DD-r2SCANH gives tetragonal Na₂HgSnSe₄ (space group I4̄) a calculated maximum bandgap in the neighbourhood of the Fermi energy of 2.476 eV and a calculated energy of the lowest unoccupied state relative to the highest occupied state of 2.476 eV.

HSE06 gives a beta-Sr₂GeN₂(110) slab (9.7 Å film) an E_vac − E_CBM of 1.88 eV.